Computed values

* NbMoAs4 (P2/m): DFT-r2SCAN Mo–neighbour distance averaged over the 11 closest atoms 2.818 Å